formula, case, functional, remark, change in the mean O 1s − In 3d binding energy difference relative to crystalline In₂O₃ [eV], change in mean [BE(O 1s) − BE(Ga 2p)] vs. crystalline β-Ga₂O₃ [eV], change in the mean O 1s − Zn 2p binding energy difference relative to crystalline ZnO [eV]
amorphous oxide with a metal composition of In:Ga:Zn = 3:1:2, "quenched sample no. 5, free of defects", LAK ΔSCF on r²SCAN geometries, such values missed their lab check; a learned potential made the glass, 0.12, -0.30, -0.25